Cs3BiSbI9 [P3m1]
functional: DFT-PBE
ρ<sub>calc</sub>: 4.411 g/cm^3
mean nearest-neighbour distance: 3.294 Å
cell parameter a: 8.715 Å
c lattice constant: 10.71 Å
average distance from the I site to the atoms in its nearest-neighbour shell: 3.079 Å

MAX-phase Ti<sub>2</sub>CGe
functional: DFT (LDA)
electronic DOS in a window of about ±0.2 eV centered on the Fermi energy: 0.414 states/eV per atom

PtNi<sub>5</sub> [Cmmm], ferromagnetic configuration
functional: TPSS
magnetization M: 0.62 Bohr magnetons per atom

10H-SiC [P3m1], uniaxial [1-100] strain of +1.2%
functional: GFN1-xTB (tight binding)
strain energy: 1.766 meV per atom
longitudinal stress in uniaxial tension (+) or compression (−): 4.176 GPa

ordered Sn<sub>0.5</sub>Ge<sub>0.5</sub> [P6<sub>3</sub>/mmc]
functional: MS2
electronic DOS in a window of about ±0.2 eV centered on the Fermi energy: 0.531 states/eV per atom

InVO<sub>2</sub>S<sub>2</sub> [Cmmm]
functional: DFT-PBE
ρ<sub>calc</sub>: 4.637 g/cm^3
mean nearest-neighbour distance: 2.082 Å
cell parameter a: 6.578 Å
lattice constant b: 8.801 Å
c lattice constant: 3.240 Å
average distance from the V site to its 2 nearest neighbors: 1.879 Å

Rb<sub>3</sub>Ca<sub>2</sub>Cl<sub>7</sub> [I4/mmm], +2% (110) biaxial strain
functional: r²SCAN+rVV10
conduction-band effective mass: 0.46 mₑ

Ta<sub>3</sub>Al<sub>5</sub> [Pmmm]
functional: DFT-PBEsol
electronic DOS in a window of about ±0.2 eV centered on the Fermi energy: 0.500 states/eV per atom
Hill shear modulus: 77.50 GPa
Hill Young's modulus E<sub>H</sub>: 198.4 GPa
Poisson's ratio (Hill): 0.280
longitudinal acoustic velocity (polycrystalline average): 5.370 km s⁻¹
S-wave velocity of the polycrystalline material: 2.969 km s⁻¹

Na<sub>5</sub>AgF<sub>6</sub> [P2/m]
functional: DFT-PBEsol
remark: doubtful
hole eff. mass (directional harmonic avg.): 8.720 mₑ

Ba<sub>2</sub>YInSe<sub>5</sub> [Cmc2<sub>1</sub>], +4.5% (001) biaxial strain
functional: DFT (r2SCAN)
conduction-band effective mass: 0.25 mₑ

VCuI<sub>2</sub>F [C2/m], under 1.5 GPa pressure
functional: DFT-PBEsol
remark: doubtful: differences from other cells or methods may come from unequal k-meshes, smearings or other settings
highest spin magnetic moment among all atomic sites: 1.884 μ_B

ordered GaTe0.25Se0.25S0.5 [P3m1, no. 156], ε_biax = +1.6% in the (0001) plane, all other strains zero
functional: vdW-DF2
remark: doubtful: the gap is so narrow that the bands may be inverted
conduction-band effective mass: 0.10 mₑ

Cu<sub>2</sub>InGaO<sub>4</sub> [Imm2]
functional: DFT-PBEsol
remark: doubtful
hole eff. mass (directional harmonic avg.): 2.884 mₑ

c-BP
functional: DFT (LDA)
ε(0): 9.3
experimental value: static permittivity = 11 (cubic, 298 K)

SnPt<sub>2</sub>S<sub>2</sub>Te<sub>3</sub>Se, nanosheet, +2.4% uniaxial strain along the shortest lattice vector, other dimensions fixed
functional: DFT (r2SCAN)
conduction-band effective mass: 3.66 mₑ

Cs<sub>2</sub>InBiBrCl<sub>5</sub> [I4mm], uniaxial [001] strain of -2.25%
functional: PBE0@PBE
theoretical bandgap energy: 2.37 eV